[r2SCAN meta-GGA] Sn2Pb5Si (space group P3m1): N(E) within ~0.2 eV of EF = 0.249 states/eV per atom
[PBEsol+SOC] YZn (space group Pm-3m), on the lattice of LaZn: N(E) within ~0.2 eV of EF = 1.126 states/eV per atom, Fermi velocity averaged over the Fermi surface = 3.199 10⁵ m/s
[r2SCAN meta-GGA] Ni2GeSi (space group Pmc21): N(E) within ~0.2 eV of EF = 0.279 states/eV per atom
[revPBE] B2 NbRu (space group Pm-3m): N(E) within ~0.2 eV of EF = 1.531 states/eV per atom, Fermi velocity averaged over the Fermi surface = 3.455 10⁵ m/s
[r2SCAN meta-GGA] GaBNSb (space group Pmm2), on the lattice of AlBNSb: N(E) within ~0.2 eV of EF = 0.252 states/eV per atom
[DFT-LDA] AlBCTe (space group P3m1): N(E) within ~0.2 eV of EF = 0.257 states/eV per atom, Fermi velocity averaged over the Fermi surface = 10.31 10⁵ m/s
[DFT (PBEsol)] IrPt (space group R-3m): N(E) within ~0.2 eV of EF = 1.316 states/eV per atom, Fermi velocity averaged over the Fermi surface = 4.888 10⁵ m/s
[DFT (PBEsol)] PbSiGe2 (space group P3m1), on the lattice of SnSiGe2: N(E) within ~0.2 eV of EF = 0.186 states/eV per atom
[DFT (PBEsol)] Ta2Nb2CN3 (space group Cm): N(E) within ~0.2 eV of EF = 0.349 states/eV per atom
[rVV10] SbNiS3 (space group C2/m), at 4.5 GPa: N(E) within ~0.2 eV of EF = 0.451 states/eV per atom
[DFT (PBE)] Hg2BiBr (space group R-3m), at 2 GPa: N(E) within ~0.2 eV of EF = 0.463 states/eV per atom, Fermi velocity averaged over the Fermi surface = 6.123 10⁵ m/s
[DFT (PBEsol)] WRuO4 (space group Cmmm), at 8 GPa: N(E) within ~0.2 eV of EF = 0.434 states/eV per atom